Simulation summary

We ran PBE0 on Hf₁₅Ca₁₆TeO₄₈ in P1 and found that its energy of formation is -3.4 eV/atom.
We ran PBE0 on NaCa6GdF16 in P-6m2 and found that its energy of formation is -3.8 eV/atom.
We ran r2SCAN+rVV10 on ThPbI₆ in P-31c and found that its energy of formation is -1.1 eV/atom.
When AgYTe₂ in P-42₁m is calculated with r2SCAN+rVV10, the energy of formation is -1.1 eV/atom.
We ran r2SCAN on Cu₃Pd in I4/mmm and found that its energy of formation is -0.1 eV/atom.
When Hf₂₀C₁₆Sb₈I in P-3m1 is calculated with r2SCAN+rVV10, the energy of formation is -0.9 eV/atom.
We ran r2SCAN on NbHf₅C₅ in C2/m and found that its energy of formation is -0.9 eV/atom.
We ran r2SCAN on Sr₁₅GeO₁₆ in R3m and found that its energy of formation is -2.8 eV/atom.